First-principles data

[r2SCAN] CdSnSTe [P1] (remark: doubtful: it includes the strain energy of another functional's geometry): ΔE vs. P21/m order = 2.542 meV/atom
[PBEsol] ordered Sc0.75Al0.25N [#12]: ΔE vs. P21/m order = 13.27 meV/atom
[RPA@r²SCAN] TeAsI [#8], Pm configuration, 50% heteroatomic pairs: ΔE vs. P21/m order = 10.51 meV/atom